orthorhombic SnGeO4 (space group No. 65), [100], [001] shear strain component = +2.25%
functional: GGA-PBEsol
calculated band gap: 0.96 eV

monoclinic Ta3NbSe10 (space group No. 6)
functional: GGA-PBEsol
calculated band gap: 0.42 eV

rhombohedral Sn3TeSe3S2 (space group No. 146)
functional: r²SCAN
calculated band gap: 0.99 eV

beta-Si3N4, uniaxial [0001] strain of +1.5%, laterally clamped
functional: GGA-PBEsol
calculated band gap: 3.87 eV
experiment: unstrained Si3N4 (amorphous): band gap 5.0 eV (approximate value)

Ba5P4 (space group Pnma), -0.8% uniaxial strain along [001]
functional: B3LYP
calculated band gap: 2.19 eV

orthorhombic ScZrVMn (space group No. 47), [100], [010] shear strain component = +6.75%
functional: GGA-PBEsol
remark: not the ground state
calculated band gap: 0.00 eV

Hg2ZnTe3 (space group Imm2), +1.5% biaxial strain in the (010) plane
functional: GGA-PBE
calculated band gap: 0.00 eV

Mo2SeTe3, isolated sheet, ΔL/L_0 = +1% along the in-plane direction orthogonal to a shortest lattice vector, other dimensions clamped
functional: HSE
calculated band gap: 1.72 eV